{"compound": "wurtzite AlN co-doped with Mg (8.33% of cation sites) and Zr (8.33% of cation sites)", "system": "(0001) film at 0% biaxial strain, one quasi-random Al40Mg4Zr4N48 cell, uniform polarization reversal through the layered hexagonal structure", "method": "r2SCAN+rVV10", "remark": "not checked against measurements", "barrier height for polarization switching [meV per formula unit]": 323.7, "energy of the switched state referenced to the as-built state, dopants staying on the same sites [meV per formula unit]": 3.3, "P_s = ΔP/2 along the c axis [μC/cm²]": 123.7}
{"compound": "ferroelectric orthorhombic (Pca2_1) Hf0.5Zr0.5O2 with 1.56% uncompensated oxygen vacancies (per O site)", "system": "(111) film at -2% biaxial strain, one quasi-random Hf16Zr16O63 cell, uniform polarization reversal with oxygen crossing the cation planes, through Pbcm", "method": "PBEsol", "remark": "not checked against measurements", "barrier height for polarization switching [meV per formula unit]": 124.1, "energy of the switched state referenced to the as-built state, dopants staying on the same sites [meV per formula unit]": 2.8, "P_s = ΔP/2 along the c axis [μC/cm²]": 64.1}
{"compound": "polar orthorhombic (Pca21) ZrO2 with La on 6.25% of the cation sites and Nb on 6.25% of the cation sites", "system": "(001) film at -2% biaxial strain, one quasi-random Zr28La2Nb2O64 cell, uniform polarization reversal with oxygen crossing the cation planes, through Pbcm", "method": "PBEsol", "remark": "not checked against measurements", "barrier height for polarization switching [meV per formula unit]": 104.2, "energy of the switched state referenced to the as-built state, dopants staying on the same sites [meV per formula unit]": 0.9, "P_s = ΔP/2 along the c axis [μC/cm²]": 66.6}
{"compound": "ferroelectric orthorhombic ZrO2 (space group Pca21) with 3.12% of the anion sites occupied by N and 3.12% by H", "system": "stress-free, Zr32O60N2H2 cell, uniform polarization reversal with the polar and spacer layers swapping roles", "method": "r²SCAN", "remark": "not checked against measurements", "barrier height for polarization switching [meV per formula unit]": 50.7, "energy of the switched state referenced to the as-built state, dopants staying on the same sites [meV per formula unit]": 36.8, "P_s = ΔP/2 along the c axis [μC/cm²]": 49.3}
{"compound": "wurtzite AlN co-doped with Be (25% of cation sites) and Ti (25% of cation sites)", "system": "stress-free, one quasi-random Al24Be12Ti12N48 cell, lowest unconstrained path found for polarization reversal in 48 formula units", "method": "r2SCAN+rVV10", "remark": "not checked against measurements", "barrier height for polarization switching [meV per formula unit]": 53.4}
{"compound": "S-doped wurtzite Zn0.67Mg0.33O (4.17% anion substitution)", "system": "stress-free, one quasi-random Zn32Mg16O46S2 cell, lowest unconstrained path found for polarization reversal in 48 formula units", "method": "HSE06 on r2SCAN+rVV10 geometries", "remark": "not checked against measurements", "barrier height for polarization switching [meV per formula unit]": 50.7}
{"compound": "polar orthorhombic (Pca21) HfO2 with Er on 6.25% of the cation sites and compensating vacancies on 1.56% of the O sites", "system": "(001) film at -2% biaxial strain, one quasi-random Hf30Er2O63 cell, uniform polarization reversal with the polar and spacer layers swapping roles", "method": "LDA", "remark": "not checked against measurements", "barrier height for polarization switching [meV per formula unit]": 60.1, "energy of the switched state referenced to the as-built state, dopants staying on the same sites [meV per formula unit]": 22.4, "P_s = ΔP/2 along the c axis [μC/cm²]": 56.4}
{"compound": "wurtzite AlN co-doped with Zn (16.7% of cation sites) and Zr (16.7% of cation sites)", "system": "(0001) film at -3% biaxial strain, one quasi-random Al32Zn8Zr8N48 cell, uniform polarization reversal through the layered hexagonal structure", "method": "r²SCAN", "remark": "not checked against measurements", "barrier height for polarization switching [meV per formula unit]": 505.5, "energy of the switched state referenced to the as-built state, dopants staying on the same sites [meV per formula unit]": -7.5, "P_s = ΔP/2 along the c axis [μC/cm²]": 135.5}
{"compound": "polar orthorhombic (Pca21) ZrO2 with Y on 3.12% of the cation sites and H on 1.56% of the anion sites", "system": "stress-free, one quasi-random Zr31YO63H cell, uniform polarization reversal with oxygen crossing the cation planes, through Pbcm", "method": "r²SCAN", "remark": "not checked against measurements", "barrier height for polarization switching [meV per formula unit]": 140.1, "energy of the switched state referenced to the as-built state, dopants staying on the same sites [meV per formula unit]": 0.0, "P_s = ΔP/2 along the c axis [μC/cm²]": 67.4}
{"compound": "polar orthorhombic (Pca21) HfO2 with Ca on 6.25% of the cation sites and compensating vacancies on 3.12% of the O sites", "system": "(111) film at +2% biaxial strain, one quasi-random Hf30Ca2O62 cell, uniform polarization reversal with oxygen crossing the cation planes, through Pbcm", "method": "r²SCAN", "remark": "not checked against measurements", "barrier height for polarization switching [meV per formula unit]": 167.8, "energy of the switched state referenced to the as-built state, dopants staying on the same sites [meV per formula unit]": -1.7, "P_s = ΔP/2 along the c axis [μC/cm²]": 69.1}
{"compound": "wurtzite ZnO with Sc on 8.33% of the cation sites and compensating vacancies on 4.17% of the cation sites", "system": "stress-free, one quasi-random Zn42Sc4O48 cell, uniform polarization reversal through the layered hexagonal structure", "method": "r²SCAN", "remark": "not checked against measurements", "barrier height for polarization switching [meV per formula unit]": 63.8, "energy of the switched state referenced to the as-built state, dopants staying on the same sites [meV per formula unit]": -4.5}
{"compound": "polar orthorhombic (Pca21) HfO2 with Sr on 6.25% of the cation sites and Mo on 6.25% of the cation sites", "system": "stress-free, one quasi-random Hf28Sr2Mo2O64 cell, uniform polarization reversal through the tetragonal structure", "method": "r²SCAN", "remark": "not checked against measurements", "barrier height for polarization switching [meV per formula unit]": 21.0, "energy of the switched state referenced to the as-built state, dopants staying on the same sites [meV per formula unit]": -12.5, "P_s = ΔP/2 along the c axis [μC/cm²]": 48.1}
{"compound": "wurtzite GaN with Be on 4.17% of the cation sites and Ge on 4.17% of the cation sites", "system": "stress-free, one quasi-random Ga44Be2Ge2N48 cell, uniform polarization reversal through the layered hexagonal structure", "method": "r²SCAN", "remark": "not checked against measurements", "barrier height for polarization switching [meV per formula unit]": 483.9, "energy of the switched state referenced to the as-built state, dopants staying on the same sites [meV per formula unit]": -0.6, "P_s = ΔP/2 along the c axis [μC/cm²]": 134.8}
{"compound": "polar o-Hf0.5Zr0.5O2 with 6.25% of the cations replaced by Ca and 3.12% of the O sites left vacant as compensation", "system": "(111) film at +2% biaxial strain, one quasi-random Hf15Zr15Ca2O62 cell, uniform polarization reversal with oxygen crossing the cation planes, through Pbcm", "method": "r²SCAN", "remark": "not checked against measurements", "barrier height for polarization switching [meV per formula unit]": 156.9, "energy of the switched state referenced to the as-built state, dopants staying on the same sites [meV per formula unit]": -0.7, "P_s = ΔP/2 along the c axis [μC/cm²]": 68.5}
{"compound": "ZrO2 (polar orthorhombic, No. 29) doped with Ta on 6.25% of cation sites and N on 3.12% of anion sites", "system": "stress-free, one quasi-random Zr30Ta2O62N2 cell, uniform polarization reversal with oxygen crossing the cation planes, through Pbcm", "method": "HSE06 on r2SCAN+rVV10 geometries", "remark": "not checked against measurements", "barrier height for polarization switching [meV per formula unit]": 160.9}
{"compound": "ZrO2 (polar orthorhombic, No. 29) doped with La on 3.12% of cation sites and H on 1.56% of anion sites", "system": "stress-free, one quasi-random Zr31LaO63H cell, lowest unconstrained path found for polarization reversal in 32 formula units", "method": "HSE06 on r2SCAN+rVV10 geometries", "remark": "not checked against measurements; its saddle is one of uniform reversal", "barrier height for polarization switching [meV per formula unit]": 40.5}